Simulation summary

Formula	Space group	System	Theory	Result
PbSe2Sn(11-20) surface	No. 166	13.0 Å film	HSE06 hybrid DFT	IP 4.73 eV
ScAgGe	P-62m	(10-10) surface, 9.8 Å film	DFT (PBEsol)	WF 4.39 eV
NaLi3H8N4	C2	-	DFT (PBEsol)	average distance from Na to its 10 nearest neighbors 2.516 Å; average distance from Li to its 10 nearest neighbors 2.297 Å
GaInSe2	No. 160	two-dimensional (2D) nanosheet, 2 layers	PBE+D3(BJ)	mean nearest-neighbour distance 2.574 Å; vertical distance between the top and bottom atoms 13.25 Å; average spacing between adjacent layers 8.132 Å